Computed values

With PET-OMat-S (machine-learned potential), we obtain for MgY2GeO6 (space group No. 148) a c44 of 57.94 GPa, a Poisson's ratio (Voigt–Reuss–Hill average) of 0.266, an aggregate compressional wave velocity V_P of 6.292 km s⁻¹, an aggregate shear-wave velocity V_S of 3.551 km s⁻¹ and a Debye temperature from elastic constants of 522.8 K.

Calculations on In5N3As2 (space group No. 160) with PET-OMat-S (machine-learned potential) yield a c44 of 26.90 GPa, a Poisson's ratio (Voigt–Reuss–Hill average) of 0.338, an empirical-model Hv of 4.030 GPa, an aggregate compressional wave velocity V_P of 4.223 km s⁻¹, an aggregate shear-wave velocity V_S of 2.089 km s⁻¹ and a Debye temperature from elastic constants of 253.9 K.

Calculations on TiNbC (space group No. 160) with PET-OMAD-S (machine-learned potential) yield a c44 of 28.28 GPa and a Poisson's ratio (Voigt–Reuss–Hill average) of 0.358.

With PET-MAD-S 1.6+D3(BJ) (machine-learned potential), we obtain for YGe2NbO8 (space group No. 82) a c44 of 64.77 GPa, a Poisson's ratio (Voigt–Reuss–Hill average) of 0.319, an aggregate compressional wave velocity V_P of 7.316 km s⁻¹, an aggregate shear-wave velocity V_S of 3.774 km s⁻¹ and a Debye temperature from elastic constants of 574.0 K.

With HSE06, we obtain for TiSi2S6 (space group No. 162) a c44 of 77.83 GPa, a Poisson's ratio (Voigt–Reuss–Hill average) of 0.249, an aggregate compressional wave velocity V_P of 7.993 km s⁻¹, an aggregate shear-wave velocity V_S of 4.621 km s⁻¹ and a Debye temperature from elastic constants of 593.3 K.

With HSE06, we obtain for Gd3GaO (space group Pm-3m) (remark: not the ground state) a c44 of 22.73 GPa, a max. atomic spin moment m_s of 7.166 μ_B, a Poisson's ratio (Voigt–Reuss–Hill average) of 0.349, an aggregate compressional wave velocity V_P of 3.655 km s⁻¹, an aggregate shear-wave velocity V_S of 1.759 km s⁻¹ and a Debye temperature from elastic constants of 210.7 K.

Calculations on PdCuIn4 (space group No. 97) with PBEsol yield a c44 of 17.17 GPa, a free-carrier plasma energy averaged over all directions of 7.425 eV, an ab-plane unscreened plasma frequency of 7.580 eV, a Drude plasma energy ħω_p along the c axis of 7.104 eV, a direction-averaged ρλ of 9.608 10⁻¹⁶ Ω m² and a ρλ figure of merit for basal-plane transport of 9.463 10⁻¹⁶ Ω m².

Calculations on EuTi2Ir2 (space group No. 139) with PET-OMat-S (machine-learned potential) yield a c44 of 36.97 GPa, a Poisson's ratio (Voigt–Reuss–Hill average) of 0.353, an aggregate compressional wave velocity V_P of 4.129 km s⁻¹, an aggregate shear-wave velocity V_S of 1.966 km s⁻¹ and a Debye temperature from elastic constants of 242.8 K.

With MACE-MPA-0+D3(BJ) (machine-learned potential), we obtain for Zn4Se2STe (space group I-42m) a c44 of 38.92 GPa, a Γ-point frequency of the computational cell's topmost phonon branch of 295.0 cm-1, an E_mix (ref. Zn4Se3Te and Zn4S3Te, both I-42m) of -7.053 meV/atom, a Poisson's ratio (Voigt–Reuss–Hill average) of 0.321, an aggregate compressional wave velocity V_P of 4.333 km s⁻¹ and an aggregate shear-wave velocity V_S of 2.227 km s⁻¹.

Calculations on Rb2SrCdAs2 (space group P-4m2) with PET-MAD-S 1.6 (machine-learned potential) yield a c44 of 9.49 GPa, a Poisson's ratio (Voigt–Reuss–Hill average) of 0.268, an aggregate compressional wave velocity V_P of 3.114 km s⁻¹, an aggregate shear-wave velocity V_S of 1.754 km s⁻¹ and a Debye temperature from elastic constants of 179.7 K.

With PET-OMat-S+D3(BJ) (machine-learned potential), we obtain for GaAl3SbAs3 (space group No. 156) a c44 of 28.40 GPa, a Poisson's ratio (Voigt–Reuss–Hill average) of 0.279, an empirical-model Hv of 5.061 GPa, an aggregate compressional wave velocity V_P of 5.082 km s⁻¹, an aggregate shear-wave velocity V_S of 2.812 km s⁻¹ and a Debye temperature from elastic constants of 321.8 K.

With PET-OMat-S (machine-learned potential), we obtain for Mg2BeHgS4 (space group No. 160) a c44 of 17.36 GPa, a Poisson's ratio (Voigt–Reuss–Hill average) of 0.352, an aggregate compressional wave velocity V_P of 4.752 km s⁻¹, an aggregate shear-wave velocity V_S of 2.272 km s⁻¹ and a Debye temperature from elastic constants of 272.5 K.

Calculations on palladinite (PdO) with PET-OMAD-S (machine-learned potential) yield a c44 of 28.81 GPa, a Poisson's ratio (Voigt–Reuss–Hill average) of 0.405, an aggregate compressional wave velocity V_P of 5.065 km s⁻¹, an aggregate shear-wave velocity V_S of 2.026 km s⁻¹ and a Debye temperature from elastic constants of 295.8 K.

With PET-OMat-S (machine-learned potential), we obtain for TlAl3P4 (space group P3m1) a c44 of 34.92 GPa, a Poisson's ratio (Voigt–Reuss–Hill average) of 0.269, an aggregate compressional wave velocity V_P of 5.761 km s⁻¹, an aggregate shear-wave velocity V_S of 3.240 km s⁻¹ and a Debye temperature from elastic constants of 380.2 K.

Calculations on CaLaIr (space group No. 107) with PBEsol yield a c44 of 13.57 GPa, a free-carrier plasma energy averaged over all directions of 2.833 eV, an ab-plane unscreened plasma frequency of 3.259 eV, a Drude plasma energy ħω_p along the c axis of 1.684 eV, a direction-averaged ρλ of 26.49 10⁻¹⁶ Ω m² and a ρλ figure of merit for basal-plane transport of 20.53 10⁻¹⁶ Ω m².

Calculations on ZrRuPdSi2 (space group No. 119) with SevenNet-0 (machine-learned potential) yield a c44 of 10.83 GPa, a Poisson's ratio (Voigt–Reuss–Hill average) of 0.437, an aggregate compressional wave velocity V_P of 5.166 km s⁻¹, an aggregate shear-wave velocity V_S of 1.726 km s⁻¹ and a Debye temperature from elastic constants of 232.8 K.

With PBEsol, we obtain for LiCuIn2Se4 (space group No. 121) a c44 of 25.42 GPa, a Γ-point frequency of the computational cell's topmost phonon branch of 364.2 cm-1, a Poisson's ratio (Voigt–Reuss–Hill average) of 0.328, an aggregate compressional wave velocity V_P of 3.708 km s⁻¹, an aggregate shear-wave velocity V_S of 1.875 km s⁻¹ and a Debye temperature from elastic constants of 214.6 K.

Calculations on Mo4Cu (space group I4/m) with PET-OMat-S (machine-learned potential) yield a c44 of 77.64 GPa, a Poisson's ratio (Voigt–Reuss–Hill average) of 0.371, an aggregate compressional wave velocity V_P of 5.462 km s⁻¹, an aggregate shear-wave velocity V_S of 2.477 km s⁻¹ and a Debye temperature from elastic constants of 335.8 K.

Calculations on SrAgTeCl (space group No. 129) with PET-OMAD-S (machine-learned potential) yield a c44 of 7.23 GPa, a Poisson's ratio (Voigt–Reuss–Hill average) of 0.360, an aggregate compressional wave velocity V_P of 3.054 km s⁻¹, an aggregate shear-wave velocity V_S of 1.429 km s⁻¹ and a Debye temperature from elastic constants of 162.6 K.

With MACE-MPA-0 (machine-learned potential), we obtain for ScCdInO4 (space group No. 160) a c44 of 25.24 GPa, a Poisson's ratio (Voigt–Reuss–Hill average) of 0.375, an aggregate compressional wave velocity V_P of 5.574 km s⁻¹, an aggregate shear-wave velocity V_S of 2.496 km s⁻¹ and a Debye temperature from elastic constants of 346.1 K.

Calculations on PtNi2Cu3 (space group P-6m2) with MACE-MPA-0 (machine-learned potential) yield a c44 of 43.92 GPa, a Poisson's ratio (Voigt–Reuss–Hill average) of 0.333, an aggregate compressional wave velocity V_P of 4.647 km s⁻¹, an aggregate shear-wave velocity V_S of 2.327 km s⁻¹ and a Debye temperature from elastic constants of 334.7 K.

Calculations on CsZnAs (space group No. 129) with PET-OMAD-S (machine-learned potential) yield a c44 of 23.22 GPa, a Poisson's ratio (Voigt–Reuss–Hill average) of 0.192, an aggregate compressional wave velocity V_P of 3.079 km s⁻¹, an aggregate shear-wave velocity V_S of 1.902 km s⁻¹ and a Debye temperature from elastic constants of 207.3 K.

With HSE06, we obtain for NbNi (space group No. 123) a c44 of 106.6 GPa.

Calculations on In5PAs3Sb (space group No. 160) with PET-OMat-S (machine-learned potential) yield a c44 of 20.94 GPa, a Poisson's ratio (Voigt–Reuss–Hill average) of 0.282, an empirical-model Hv of 3.548 GPa, an aggregate compressional wave velocity V_P of 3.854 km s⁻¹, an aggregate shear-wave velocity V_S of 2.123 km s⁻¹ and a Debye temperature from elastic constants of 225.9 K.

With SevenNet-l3i5 (machine-learned potential), we obtain for Ga3Al2N2P3 (space group No. 160) a c44 of 31.77 GPa, a Poisson's ratio (Voigt–Reuss–Hill average) of 0.326, an empirical-model Hv of 5.118 GPa, an aggregate compressional wave velocity V_P of 5.909 km s⁻¹, an aggregate shear-wave velocity V_S of 3.002 km s⁻¹ and a Debye temperature from elastic constants of 389.9 K.

With SevenNet-l3i5 (machine-learned potential), we obtain for Rb5KSOTe (space group No. 99) a c44 of 0.65 GPa, a Poisson's ratio (Voigt–Reuss–Hill average) of 0.406, an aggregate compressional wave velocity V_P of 2.435 km s⁻¹, an aggregate shear-wave velocity V_S of 0.967 km s⁻¹ and a Debye temperature from elastic constants of 90.90 K.

With PET-OMat-S (machine-learned potential), we obtain for LaCd5 (space group No. 191) a c44 of 24.76 GPa, a Poisson's ratio (Voigt–Reuss–Hill average) of 0.318, an aggregate compressional wave velocity V_P of 3.290 km s⁻¹, an aggregate shear-wave velocity V_S of 1.700 km s⁻¹ and a Debye temperature from elastic constants of 194.0 K.

With SevenNet-l3i5 (machine-learned potential), we obtain for BAl3P3As (space group P3m1) a c44 of 30.38 GPa, a Poisson's ratio (Voigt–Reuss–Hill average) of 0.389, an empirical-model Hv of 2.877 GPa, an aggregate compressional wave velocity V_P of 6.126 km s⁻¹, an aggregate shear-wave velocity V_S of 2.608 km s⁻¹ and a Debye temperature from elastic constants of 327.5 K.

With MACE-MPA-0 (machine-learned potential), we obtain for K3ScNb2O8 (space group No. 164) a c44 of 13.25 GPa, a Poisson's ratio (Voigt–Reuss–Hill average) of 0.251, an aggregate compressional wave velocity V_P of 4.673 km s⁻¹, an aggregate shear-wave velocity V_S of 2.694 km s⁻¹ and a Debye temperature from elastic constants of 344.4 K.

With PET-OMat-S (machine-learned potential), we obtain for VMo2 (space group P-3m1) a c44 of 101.4 GPa, a Poisson's ratio (Voigt–Reuss–Hill average) of 0.339, an aggregate compressional wave velocity V_P of 6.177 km s⁻¹, an aggregate shear-wave velocity V_S of 3.047 km s⁻¹ and a Debye temperature from elastic constants of 413.2 K.

Calculations on AgAl2B6 (space group P6/mmm) with PET-OMat-S (machine-learned potential) yield a c44 of 9.97 GPa and a Poisson's ratio (Voigt–Reuss–Hill average) of 0.354.

With PET-MAD-S 1.6+D3(BJ) (machine-learned potential), we obtain for HfSnS2Se2 (space group No. 164) a c44 of 12.35 GPa and a Poisson's ratio (Voigt–Reuss–Hill average) of 0.244.